{"formula": "ordered Hf₀.₇₅Zr₀.₂₅Se₁.₇₅Te₀.₂₅", "sg": "P3m1", "case": "neutral Se vacancy (V_Se) (site 5 of 7), 36-atom host supercell, chemical potentials taken from the elemental phases", "xc": "HSE06+D3(BJ)", "remark": "doubtful: it includes the strain energy of another functional's geometry", "formation energy [eV]": 4.47}
{"formula": "CaAg6Al6", "sg": "C2/m", "case": "neutral Ag vacancy (site 2 of 3), 26-atom cell, from the pure elements", "xc": "optPBE-vdW", "remark": "doubtful: it includes the strain energy of another functional's geometry", "formation energy [eV]": 0.68}
{"formula": "Mo12PtSi3", "sg": "Pmmm", "case": "neutral Mo vacancy (site 5 of 5), 32-atom cell, from the pure elements", "xc": "r2SCAN meta-GGA", "formation energy [eV]": 2.68}
{"formula": "Zn₃Cd₃S₂Se₄", "sg": "P3m1", "case": "neutral S vacancy (V_S) (next to 4 Cd), 48-atom host supercell, chemical potentials taken from the elemental phases", "xc": "SCAN+rVV10", "remark": "doubtful: it includes the strain energy of another functional's geometry", "formation energy [eV]": 3.17}
{"formula": "AlGa₆AsSb₆", "sg": "Imm2", "case": "neutral antisite Al on the Sb sublattice (Al_Sb) (site 2 of 3), 28-atom host supercell, chemical potentials taken from the elemental phases", "xc": "r2SCAN meta-GGA", "remark": "doubtful", "formation energy [eV]": 1.67}
{"formula": "TiSi4C5", "sg": "Imm2", "case": "neutral Ti vacancy, 50-atom cell, from the pure elements", "xc": "HSE06 hybrid DFT", "formation energy [eV]": 7.03}
{"formula": "Cr₂MnSe₄", "sg": "P1̄", "case": "neutral Mn vacancy (V_Mn), 28-atom host supercell, chemical potentials taken from the elemental phases", "xc": "MACE-MPA-0 (machine-learned potential)", "remark": "doubtful", "formation energy [eV]": 0.41}
{"formula": "Ga₃Zn₄PdLa₂", "sg": "P4̄m2", "case": "neutral antisite Ga on the La sublattice (Ga_La), 30-atom host supercell, chemical potentials taken from the elemental phases", "xc": "rev-vdW-DF2", "remark": "doubtful: it includes the strain energy of another functional's geometry", "formation energy [eV]": 3.30}